gas-phase reaction Cu(OtBu) → Cu + OtBu by PBE0-D3(BJ) -> interatomic distance from copper to the oxygen atom of the leaving ligand in the reactant 1.772 Å, cumulative Wiberg-Mayer bond order of the leaving ligand to the remaining fragment 0.68, relaxed bond force constant k_relaxed for the bond that dissociates 282 N/m, q_Bader(LG), reactant (LG = leaving group) -0.56 e, vertical bond dissociation energy, electronic energy only 244 kJ mol⁻¹
gas-phase reaction Cu(acac)(thf) → Cu(acac) + THF, acac: acetylacetonato, thf: tetrahydrofuran by PBE0-D3(BJ) -> interatomic distance from copper to the oxygen atom of the leaving ligand in the reactant 1.939 Å, cumulative Wiberg-Mayer bond order of the leaving ligand to the remaining fragment 0.22, relaxed bond force constant k_relaxed for the bond that dissociates 111 N/m, q_Bader(LG), reactant (LG = leaving group) 0.07 e, vertical bond dissociation energy, electronic energy only 111 kJ mol⁻¹